Calculated properties

monoclinic Mo3TaS6Te2 (Cm); HSE06+D3(BJ); calculated band-gap energy: 0.00 eV
beta1-AlCu3, Ir substituting for Al, substituted fraction x = 1/8; vdW-DF3-opt1; density of states within about 0.4 eV of the Fermi energy: 0.287 states/eV per atom
Ruddlesden-Popper Ba2ZrO4 (I4/mmm), Hf substituting for Ba, 1 in 10; r²SCAN (remark: doubtful: the moment doesn't fit the electron count, so bands are partly filled on this k-mesh); net spin magnetisation per cell: 0.860 μ_B; highest spin moment of any atom: 0.075 μ_B
trigonal Al2Pd4Mg3 (P-3m1); r²SCAN+rVV10; density of states within about 0.2 eV of the Fermi energy: 0.351 states/eV per atom
wolframite-type TaScO4 (P2/c), As substituting for Sc, substituted fraction x = 1/4; MN12-SX; calculated largest gap near E_F: 4.159 eV; calculated energy gap between occupied and unoccupied states: 4.159 eV
ordered pyrite NaO2 (001) surface, film thickness 10.9 Å; GGA-PBEsol; EA: 3.21 eV
triclinic FeZnPO5 (P-1), neutral O vacancy defect (site 2 of 5), 32-site supercell; GGA-PBEsol (remark: doubtful: the moment doesn't fit the electron count, so bands are partly filled on this k-mesh); net spin magnetisation per cell: 1.093 μ_B; highest spin moment of any atom: 3.503 μ_B
SrAu5Ga (I-4m2), (100) surface, 10.7 Å film; LDA; workfunction: 4.93 eV
ZrTiAs2Te2 (Imm2), neutral Te-on-Ti antisite, 30-atom cell; r²SCAN; density of states within about 0.4 eV of the Fermi energy: 0.283 states/eV per atom
rhombohedral SnGaBiTe (R3m); r²SCAN+rVV10; density of states within about 0.4 eV of the Fermi energy: 0.087 states/eV per atom
rhombohedral BiCd2YO6 (R3), neutral O interstitial, 30-site supercell; HSE; calculated energy gap between occupied and unoccupied states: 2.070 eV
cubic RuV2Ti (110) surface (F-43m), film thickness 4.2 Å; GGA-PBEsol; calculated band-gap energy: 0.00 eV
orthorhombic Ni7Pt4Fe5 (Pmmm); HSE; density of states within about 0.4 eV of the Fermi energy: 0.246 states/eV per atom; spin polarisation near the Fermi level: -37.51 %; highest spin moment of any atom: 3.601 μ_B
Sn4GeSi7 (Cm), neutral Sn vacancy (site 4 of 4), 36-atom cell, from the pure elements; GGA-PBEsol (remark: doubtful: it relaxed to a cell whose proportions differ from the given one's by over 8%); defect formation energy: 0.60 eV
tetragonal Ga2PdPtCa (P4/nmm), neutral Ga-on-Ca antisite defect, 30 atoms per supercell, pure elements as reference; PET-OMat-S (machine-learned potential) (remark: doubtful: it relaxed to a cell whose proportions differ from the given one's by over 8%); defect formation energy: 2.59 eV
orthorhombic Mo2BaF8 (010) surface (Immm), film thickness 12.5 Å; HSE (remark: not the ground state); E_vac − E_VBM: 6.38 eV
tetragonal In2Pt8CeLa (P-4m2); r²SCAN; V/N: 18.7 A^3/atom
orthorhombic PbLa2O5 (Pbam); GGA-PBEsol (remark: doubtful); harmonic average of the effective mass of holes over crystal directions: 1.799 m₀
monoclinic ordered In0.25Ga0.75Te0.25Se0.75 (Cm), two-dimensional structure, 1 ML; r²SCAN+D3(BJ) (remark: doubtful); EA: 3.99 eV
CaGeO3 perovskite (Pnma), Na substituting for Ca, substituted fraction x = 1/8; HSE; calculated largest gap near E_F: 3.751 eV; calculated energy gap between occupied and unoccupied states: 0.000 eV
cubic Fe3As (Pm-3n), Si substituting for As, substituted fraction x = 1/8; r²SCAN; density of states within about 0.4 eV of the Fermi energy: 0.512 states/eV per atom; spin polarisation near the Fermi level: -39.99 %; highest spin moment of any atom: 2.766 μ_B
L12 NiFe3 (Pm-3m); r²SCAN (remark: doubtful); V/N: 11.6 A^3/atom
orthorhombic In3Ru (100) surface (Pnma), film thickness 3.6 Å; HISS (remark: doubtful); density of states within about 0.2 eV of the Fermi energy: 0.275 states/eV per atom
tetragonal In5NiPd4 (110) surface (P4/mmm), film thickness 4.5 Å; GGA-PBEsol; E_surf: 1.00 J m⁻²